As6 Ga4 In3 P1 [Cm] | TASK | calculated band gap 1.08 eV
C3 Si2 Ti1 [P3m1] | GW (G₀W₀@r2SCAN) | calculated minimum direct band gap 2.060 eV